| crystal | case | method | remark | result |
|---|---|---|---|---|
| Sc(N(CH3)2)3 adsorbed on Al/Sc-terminated Al3Sc(111) | - | optB88-vdW//rev-vdW-DF2 | the same calculation in rev-vdW-DF2 missed its lab check on binding energies | ΔG_ads (harmonic approximation, 200 °C, 10 Pa) -1.33 eV; ΔG_ads (harmonic approximation, 300 °C, 10 Pa) -1.01 eV; ΔG_ads (harmonic approximation, 400 °C, 10 Pa) -0.69 eV |
| CH2CHCHCH2 adsorbate on Ru(10-15) | - | optB88-vdW//rev-vdW-DF2 | the same calculation in rev-vdW-DF2 missed its lab check | adsorbate binding energy (negative = attractive) -3.05 eV; E_f (vs. CH4(g), H2(g)) 1.65 eV |
| gaseous PtCl3 | name: platinum trichloride | ωB97M-V//ωB97X-D3(BJ) | not checked against measurements | first vertical ionization energy 10.54 eV; adiabatic IP 10.10 eV; vertical first electron affinity 4.08 eV; adiabatic electron affinity 4.27 eV; VDE (anion) 4.39 eV |
| standard-density a-SiO2 network prepared by the bond-switch technique | one H2 molecule, most stable location in one simulation box, center-to-nearest-atom distance in undisturbed glass: 3.06 Å, shortest contact: H···O 2.77 Å | rev-vdW-DF2 on r2SCAN+rVV10 geometries | not checked against measurements; the glass is a bond-switching model | incorporation energy relative to the isolated gas species (negative if bound) -0.14 eV |